Q: What does DFT (PBEsol) give for MnFe3 (P4/mmm, #123)?
A: The formation energy is 0.04 eV per atom.

Task: estimate the PET-OMat-S (machine-learned potential) result for MoReS4 (Cm) (remark: doubtful: it includes the strain energy of another functional's geometry).
Answer: formation energy -0.61 eV per atom

Q: What does SevenNet-l3i5 (machine-learned potential) give for KSbP2 (Fd-3m)?
A: The formation energy is 0.57 eV per atom.

Task: estimate the MACE-MPA-0 (machine-learned potential) result for In2GaP3 (P3m1, #156).
Answer: formation energy -0.27 eV per atom

Q: What does rSCAN give for SrCaCr2Bi4 (P4mm, #99) (remark: not the ground state; doubtful: it includes the strain energy of another functional's geometry)?
A: The formation energy is -0.39 eV per atom.

As measured, NbO2 (P42/mnm) has a formation enthalpy of -797 kJ/mol (rutile type).
Task: estimate the RPBE result for rutile NbO2 (P42/mnm).
Answer: formation energy -2.53 eV per atom

Q: What does DFT (PBE) give for Nb3TiC2 (Cm, #8) (remark: doubtful: it includes the strain energy of another functional's geometry)?
A: The formation energy is -0.56 eV per atom.

When SnO2 (P42/mnm) is measured, the formation enthalpy is -590 kJ/mol.
Q: What does MACE-MPA-0 (machine-learned potential) give for SnO2 (P3_221, #154)?
A: The formation energy is -1.48 eV per atom.

Task: estimate the DFT (PBEsol) result for GeC2O6 (C222).
Answer: formation energy -1.02 eV per atom

Q: What does DFT (PBE) give for Ga2Al3Sb2As3 (Cm)?
A: The formation energy is -0.30 eV per atom.

Q: What does PBE+D3(BJ) give for Sr2BrI3 (P3m1, #156)?
A: The formation energy is -2.10 eV per atom.

Task: estimate the MACE-MPA-0+D3(BJ) (machine-learned potential) result for LaY2LuO6 (Pm, #6).
Answer: formation energy -3.74 eV per atom

Q: What does r2SCAN+rVV10 give for CoFe (Cmmm, #65) (remark: doubtful: it includes the strain energy of another functional's geometry)?
A: The formation energy is -0.06 eV per atom.

Q: What does revPBE give for GaAlAs2 (Ima2) (remark: doubtful: it includes the strain energy of another functional's geometry)?
A: The formation energy is -0.42 eV per atom.

Task: estimate the DFT (PBE) result for K2HgSnBr6 (P4/mmm).
Answer: formation energy -1.11 eV per atom

Measurements on MnCl2 (R-3m) find a formation enthalpy of -481.3 kJ/mol (298 K).
Q: What does PBE+D2 give for MnCl2 (Fm-3m) (remark: not the ground state)?
A: The formation energy is -0.83 eV per atom.

Task: estimate the MACE-MPA-0 (machine-learned potential) result for YIn2GaO6 (R3, #146).
Answer: formation energy -2.24 eV per atom

Q: What does DFT-LDA give for HfCrC2 (R-3m, #166) (remark: doubtful)?
A: The formation energy is -0.36 eV per atom.

Task: estimate the DFT (PBEsol) result for Mg3CuO4 (C2/m, #12).
Answer: formation energy -2.20 eV per atom

Task: estimate the DFT (PBEsol) result for ZrSnS4 (I-4, #82).
Answer: formation energy -0.74 eV per atom

Task: estimate the DFT-LDA result for WPdGe (P-62m).
Answer: formation energy 0.03 eV per atom

Q: What does MACE-MPA-0 (machine-learned potential) give for In2Al3Sb2As3 (R3m, #160)?
A: The formation energy is -0.24 eV per atom.

Q: What does MACE-MPA-0 (machine-learned potential) give for Bi2O2Te (I4/mmm)?
A: The formation energy is -1.04 eV per atom.

Q: What does PET-OMat-S (machine-learned potential) give for TaVMoC2 (R3m, #160)?
A: The formation energy is -0.43 eV per atom.

Q: What does LAK give for Hf4CN (P2/c, #13) (remark: doubtful: it includes the strain energy of another functional's geometry)?
A: The formation energy is -1.00 eV per atom.

Task: estimate the DFT (PBEsol) result for InSc3O6 (Cm).
Answer: formation energy -3.08 eV per atom

Task: estimate the MACE-MPA-0+D3(BJ) (machine-learned potential) result for NaLaZr2O6 (Fm-3m).
Answer: formation energy -3.22 eV per atom

Task: estimate the optB88-vdW result for Sc2GaAlN4 (Pmm2, #25) (remark: doubtful: it includes the strain energy of another functional's geometry).
Answer: formation energy -1.44 eV per atom

Task: estimate the DFT (PBE) result for In2Ga3AlSb6 (P3m1, #156).
Answer: formation energy -0.14 eV per atom

Task: estimate the MACE-MPA-0 (machine-learned potential) result for ScAlO3 (Cm, #8).
Answer: formation energy -3.30 eV per atom

Task: estimate the TPSS result for TaPbS2 (P6_3/mmc, #194) (remark: doubtful: it includes the strain energy of another functional's geometry).
Answer: formation energy -0.87 eV per atom

Task: estimate the PET-OMAD-S (machine-learned potential) result for In2Al2NAs3 (R3m, #160).
Answer: formation energy -0.18 eV per atom